First-principles data

Zn2NF (No. 141); DFT (r2SCAN); formation energy per atom: -0.94 eV atom⁻¹
ScZn3RbS5 (No. 160), pair: Sc Zn; a learned potential; energy cost of the most favorable two-atom site exchange (ML potential): 2.07 eV; ΔE of the lowest-energy competing ordering in a small cell (machine-learning potential): 370 meV per atom